Computed values

## Ba1 Ga1 Pt1 [P4/nmm, No. 129], (1 0 0) facet, 4.6 Å thin film
rev-vdW-DF2 results
remark: doubtful: it includes the strain energy of another functional's geometry
surface energy: 0.6 J/m²

## In2 P1 Pt8 [Cmmm, No. 65], substitutional Ag on the In site, 1/6 substitution
PET-MAD-S 1.6 (machine-learned potential) results
substitution energy: 1.9 eV

## Ge4Si3 [Cm]
r²SCAN-L results
computed widest gap near the Fermi level: 0.750 eV
computed gap between filled and empty levels: 0.750 eV

## Mg6BiSbN [F-43m]
PET-MAD-S 1.6 (machine-learned potential) results
formation energy: -0.4 eV per atom

## Pb2 Pt3 Zn1 [Cmcm, No. 63]
DFT-PBEsol results
transverse speed of sound in a polycrystal: 1.428 km/s
elastic Debye temperature: 177.8 K

## Pd1 Pt1 [P-6m2, No. 187], (11-20) facet, 12.2 Å thin film
DFT-r2SCAN results
remark: doubtful
density of states within about 0.2 eV of the Fermi level: 1.816 states/eV per atom

## Co1 Na2 Se2 [Ibam, No. 72], substitutional Li on the Co site, 1/6 substitution
DFT-HSE06 results
remark: not the ground state
net spin moment of the cell: 15.89 μB
largest spin moment on one atom: 2.618 μB

## Fe4 Ge2 Hf1 [P42/mnm, No. 136], (1 0 0) facet, 10.4 Å thin film
DFT-PBEsol results
surface energy: 2.4 J/m²

## In1 Sb1 Sn2 [I-42d, No. 122], (1 1 0) facet, 4.6 Å thin film
DFT-HSE06 results
remark: doubtful: it includes the strain energy of another functional's geometry
surface energy: 0.5 J/m²

## ordered In0.25Al0.75P [Pmm2, No. 25]
PET-OMat-S (machine-learned potential) results
shear modulus (Hill average): 42.58 GPa
Young's modulus (Hill average): 107.6 GPa
Poisson's ratio (Hill average): 0.264
Vickers hardness (empirical estimate): 6.429 GPa
longitudinal speed of sound in a polycrystal: 6.649 km/s
transverse speed of sound in a polycrystal: 3.766 km/s

## Co2 Fe1 Pt1 [P4mm, No. 99], (1 1 0) facet, 5.6 Å thin film
DFT-PBEsol results
computed band gap: 0.0 eV

## Ba8 Cu1 Ga2 [C2/m, No. 12], (0 0 1) facet, 15.0 Å thin film
DFT (LDA) results
remark: doubtful: it includes the strain energy of another functional's geometry
surface energy: 0.8 J/m²

## monteponite (cadmium oxide), (0 0 1) facet, 16.5 Å thin film
SOGGA results
density of states within about 0.2 eV of the Fermi level: 0.220 states/eV per atom

## stannite-type copper cadmium tin selenide
OFR2 results
computed widest gap near the Fermi level: 0.538 eV
computed gap between filled and empty levels: 0.000 eV
lab value: band gap = 0.9 eV (stannite, 298 K)

## Al1 In2 N6 Sc3 [P-3m1, No. 164]
DD-RSH-CAM results
computed widest gap near the Fermi level: 2.990 eV
computed gap between filled and empty levels: 2.990 eV

## Cs2 I3 K1 [P-3m1, No. 164], (11-20) facet, 10.5 Å thin film
r²SCAN+SOC results
remark: doubtful: it includes the strain energy of another functional's geometry
surface energy: 0.2 J/m²